Compound, System, Functional, Ni-N bond length of the newly formed bond in the product [Å]
α-cristobalite SiO2(101) with 4.9 single silanols per nm², "reaction O-Ni(C5H5)* + N2H4 → O-Ni(NHNH2)* + CpH (co-reactant's ligand exchange; following O-H* + NiCp2 → O-Ni(C5H5)* + CpH; the grafted Ni is bonded to one O of the surface), 1.63 nm² cell", r2SCAN+rVV10, 1.78